Computed values

r²SCAN predicts that Mn6CoRu [Cmmm] has a magnetization M of 1.11 μB/atom.

r²SCAN gives Al4As2O9 [Pbam] a magnetization M of 0.00 μB/atom.

r²SCAN gives Zr4Zn2S (zirconium zinc sulfide) [C2/m] a magnetization M of 0.00 μB/atom.

r2SCAN+rVV10 predicts that ZrMo2O8 (zirconium molybdenum oxide) [C2/m] has a magnetization M of 0.00 μB/atom.